First-principles data

compound & system & functional & remark & result \\
\hline
ZrCp(NMe2)3 adsorbed on aminated monoclinic HfO2(001), with 3.8 bridging NH2 and 3.8 bridging OH per nm² & coverage 0.95 per nm², intact & r²SCAN+rVV10 & the surface is metastable, as it has a lower form & deformation energy of the surface 0.01 eV; distortion energy of the adsorbate, E$_{dist}$,ads 0.02 eV; interaction energy of the strained adsorbate and surface in the distortion/interaction analysis -1.06 eV; nonlocal dispersion component of E$_{ads}$ -0.76 eV \\
CF$_2$ on fluorinated h-La$_2$O$_3$(0001) (15.0 F/nm²) & coverage 0.83 per nm², intact & r²SCAN+rVV10 & one of several forms of this termination; the surface is metastable, as it has a lower form & deformation energy of the surface 0.05 eV; distortion energy of the adsorbate, E$_{dist}$,ads 0.01 eV; interaction energy of the strained adsorbate and surface in the distortion/interaction analysis -0.66 eV; nonlocal dispersion component of E$_{ads}$ -0.16 eV; ΔZPE_ads 0.06 eV; highest normal-mode wavenumber of the adsorbate in the harmonic approximation 1272 cm-1 \\
RuCp2/Ti(0001) adsorption system with no coadsorbates & coverage 0.84 per nm², intact & r²SCAN+rVV10 & partly dissociated, with a bond stretched by over 18%; may include a change of the slab's magnetic state; the slab's magnetism is unchecked; the slab's magnetism is probably much exaggerated & deformation energy of the surface 1.20 eV; distortion energy of the adsorbate, E$_{dist}$,ads 15.96 eV; interaction energy of the strained adsorbate and surface in the distortion/interaction analysis -23.63 eV; nonlocal dispersion component of E$_{ads}$ -1.04 eV \\
SiHCl$_3$ on amorphous Al$_2$O$_3$ bearing 7.2 nm⁻² F & coverage 0.90 per nm², intact & r²SCAN+rVV10 & one small patch, and a learned potential made the glass; the surface is metastable, as it has a lower form; at best metastable, as a reacted form is lower in r2SCAN+rVV10 & deformation energy of the surface 0.14 eV; distortion energy of the adsorbate, E$_{dist}$,ads 0.08 eV; interaction energy of the strained adsorbate and surface in the distortion/interaction analysis -0.93 eV; nonlocal dispersion component of E$_{ads}$ -0.28 eV; ΔZPE_ads 0.02 eV; highest normal-mode wavenumber of the adsorbate in the harmonic approximation 2357 cm-1 \\